{"compound": "C₁₀H₁₀Cl₂", "space_group": "P2₁", "method": "r2SCAN+rVV10", "electron effective mass along the b axis [mₑ]": 0.56, "electron m* at 6° relative to [101] [mₑ]": 26}
{"compound": "BiFI₂", "space_group": "Immm", "method": "r2SCAN+rVV10", "electron effective mass along the a axis [mₑ]": 0.21, "electron mass parallel to the c-axis [mₑ]": 0.95, "electron effective mass along the b axis [mₑ]": 1.4}
{"compound": "C₄H₉NO", "space_group": "P2₁/c", "method": "r2SCAN+rVV10", "electron effective mass at 15° from the normal to the bc plane [mₑ]": 1.9, "electron mass 15° off the c-axis [mₑ]": 5.0, "electron effective mass along the b axis [mₑ]": 5.3}
{"compound": "H₆IrNa₂O₆", "space_group": "P1̄", "method": "r2SCAN+rVV10", "electron m* at 16° relative to [101̄] [mₑ]": 25}
{"compound": "α-BLi₃N₂", "method": "DFT-r2SCAN", "m_e* in the ab plane [mₑ]": 0.86, "electron mass parallel to the c-axis [mₑ]": 0.59}
{"compound": "CuF₃Fr", "space_group": "I4/mcm", "method": "DFT-r2SCAN", "m_e* in the ab plane [mₑ]": 9.7, "electron mass parallel to the c-axis [mₑ]": 1.8}
{"compound": "Ba4Ru2WO12", "space_group": "R3m", "method": "DFT-r2SCAN", "m_e* in the ab plane [mₑ]": 2.0}
{"compound": "AlBiS₃", "space_group": "Ama2", "method": "r2SCAN+rVV10", "electron effective mass along the b axis [mₑ]": 0.31, "electron effective mass along the a axis [mₑ]": 0.62, "electron mass parallel to the c-axis [mₑ]": 1.0}
{"compound": "Bi₃LaS₆", "space_group": "P2₁/m", "method": "r2SCAN+rVV10", "electron effective mass along the b axis [mₑ]": 0.61, "effective mass of electrons normal to the (100) plane [mₑ]": 0.98, "electron mass parallel to the c-axis [mₑ]": 3.7}
{"compound": "C₁₄H₁₆N₆O₂", "space_group": "Cc", "method": "r2SCAN+rVV10", "electron mass 5° off the c-axis [mₑ]": 11, "electron effective mass along the b axis [mₑ]": 32}
{"compound": "P₂PdSi₃", "space_group": "P1", "method": "DFT-r2SCAN", "electron m* at 9° relative to [11̄1̄] [mₑ]": 0.11, "electron m* at 13° relative to [101] [mₑ]": 0.21, "electron m* at 12° relative to [110] [mₑ]": 1.4}
{"compound": "InLa₃S₆", "space_group": "Cmc2₁", "method": "r2SCAN+rVV10", "electron mass parallel to the c-axis [mₑ]": 0.74, "electron effective mass along the b axis [mₑ]": 2.0, "electron effective mass along the a axis [mₑ]": 2.8}
{"compound": "CsPb", "space_group": "I4₁/acd", "method": "DFT-r2SCAN", "m_e* in the ab plane [mₑ]": 0.43, "electron mass parallel to the c-axis [mₑ]": 0.33}
{"compound": "Ag₃F₇Fe", "space_group": "Cm", "method": "r2SCAN+U", "electron effective mass at 20° from the normal to the bc plane [mₑ]": 1.4, "electron mass 20° off the c-axis [mₑ]": 13, "electron effective mass along the b axis [mₑ]": 16}
{"compound": "perovskite CrO₃Pr", "method": "r2SCAN+U", "electron effective mass along the b axis [mₑ]": 0.77, "electron mass parallel to the c-axis [mₑ]": 1.4, "electron effective mass along the a axis [mₑ]": 1.4}
{"compound": "FeC₆O₂N₆H₈", "space_group": "C2/m", "method": "r2SCAN+rVV10", "electron effective mass along the b axis [mₑ]": 18, "effective electron mass along c* [mₑ]": 20}